compound & space group & functional & result \\
\hline
Ti2TcFe(01-12) surface & R-3m, No. 166 & r2SCAN & surface energy 2.8 J/m² \\
SrCoAl4 & Pmma, No. 51 & RPA on RPBE's orbitals, for r²SCAN's lowest face & surface energy by the RPA 1.07 J/m² \\
Co2Mn4O11 & P-1, No. 2 & r²SCAN+U & bulk modulus 216 GPa \\
AlTaN2 & P63/mmc, No. 194 & r2SCAN & density 10.40 g/cm³; energy above competing phases 114 meV/atom; cohesive energy 6.66 eV/atom \\